Simulation summary

(010) surface of YF3, ligand transfer F* + SiCl2(CH3)2 → Cl* + SiFCl(CH3)2, which hands Cl to a top Y atom (originally bonded to 8 F), simulation cell with a 1.66 nm² cross-section parallel to the surface by r²SCAN+rVV10 => length of the newly formed Cl-Y bond in the product 2.74 Å